{"formula": "orthorhombic Mg5Y", "sg": "Cmmm", "case": "shear strain of +2.4% between the [001] and [100] directions", "xc": "PET-OMAD-S (machine-learned potential)", "lowest q = 0 optical phonon frequency ν_opt (minus sign if imaginary) [cm^-1]": 135.2}
{"formula": "hexagonal CsAgTe", "sg": "P-6m2", "xc": "PET-MAD-S 1.6 (machine-learned potential)", "lowest q = 0 optical phonon frequency ν_opt (minus sign if imaginary) [cm^-1]": 56.12}
{"formula": "rhombohedral Ge3Sn6C", "sg": "R3m", "case": "at p = 3 GPa", "xc": "PET-OMAD-S (machine-learned potential)", "lowest q = 0 optical phonon frequency ν_opt (minus sign if imaginary) [cm^-1]": 21.83}
{"formula": "Na2LiTaS4", "sg": "P-42m", "xc": "DFT-HSE06", "lowest q = 0 optical phonon frequency ν_opt (minus sign if imaginary) [cm^-1]": 47.43}
{"formula": "rhombohedral SiCl3", "sg": "R-3", "case": "at p = 8 GPa", "xc": "r2SCAN+D3(BJ)", "lowest q = 0 optical phonon frequency ν_opt (minus sign if imaginary) [cm^-1]": 70.18}
{"formula": "cubic ScZrRuFe", "sg": "F-43m", "xc": "MACE-MPA-0 (machine-learned potential)", "lowest q = 0 optical phonon frequency ν_opt (minus sign if imaginary) [cm^-1]": 167.0}
{"formula": "cubic LiFe2Si", "sg": "Fm-3m", "xc": "DFT-PBEsol", "lowest q = 0 optical phonon frequency ν_opt (minus sign if imaginary) [cm^-1]": 219.5}
{"formula": "monoclinic Rb2Li2ThO4", "sg": "C2/m", "case": "+2.25% (010) biaxial strain, out-of-plane dimension fixed", "xc": "DFT-PBEsol", "lowest q = 0 optical phonon frequency ν_opt (minus sign if imaginary) [cm^-1]": 34.08, "relative permittivity ε_r (electronic contribution, averaged over directions)": 3.435, "static refractive index n(0) averaged over directions": 1.853}
{"formula": "orthorhombic In4AlP4As", "sg": "Imm2", "xc": "DFT-PBEsol", "lowest q = 0 optical phonon frequency ν_opt (minus sign if imaginary) [cm^-1]": 46.87, "mean κ_lat (T = 300 K) [W/(m·K)]": 20.03, "average lattice thermal conductivity of the isotopically pure crystal at 300 K [W/(m·K)]": 20.07}
{"formula": "MoPt2-type VPt2", "xc": "DFT-r2SCAN", "lowest q = 0 optical phonon frequency ν_opt (minus sign if imaginary) [cm^-1]": 107.3}
{"formula": "Mg2Pd", "sg": "P-3m1", "xc": "PET-OMat-S (machine-learned potential)", "lowest q = 0 optical phonon frequency ν_opt (minus sign if imaginary) [cm^-1]": 56.90}
{"formula": "δ-Al3Ni2", "case": "shear strain of +0.75% between the [0001] and [11-20] directions", "xc": "DFT-r2SCAN", "lowest q = 0 optical phonon frequency ν_opt (minus sign if imaginary) [cm^-1]": 207.8}
{"formula": "tetragonal ScRhPd2", "sg": "P4/mmm", "xc": "DFT-HSE06", "lowest q = 0 optical phonon frequency ν_opt (minus sign if imaginary) [cm^-1]": 133.4}
{"formula": "tetragonal MgCdSi2P4", "sg": "I-4", "case": "biaxially strained by -2.4% in the (001) plane", "xc": "PET-MAD-S 1.6 (machine-learned potential)", "lowest q = 0 optical phonon frequency ν_opt (minus sign if imaginary) [cm^-1]": 87.92}
{"formula": "tetragonal ZrGeSb", "sg": "P4/nmm", "case": "+2% strain applied along the [001] axis", "xc": "HISS", "lowest q = 0 optical phonon frequency ν_opt (minus sign if imaginary) [cm^-1]": 101.0}
{"formula": "monoclinic Nb2S5", "sg": "C2/c", "xc": "DFT-PBEsol", "lowest q = 0 optical phonon frequency ν_opt (minus sign if imaginary) [cm^-1]": 77.04}